Crystal	Space group	Theory	Remark	ΔH_mix relative to LiNbO₃ (R3c) and LiTaO₃ (R3c) [meV atom⁻¹]
rhombohedral ordered LiTa₀.₅Nb₀.₅O₃	R3, rhombohedral	TPSS	doubtful: it includes the strain energy of another functional's geometry	1.063
rhombohedral ordered LiTa₀.₇₅Nb₀.₂₅O₃	R3, rhombohedral	DFT-PBEsol	-	1.197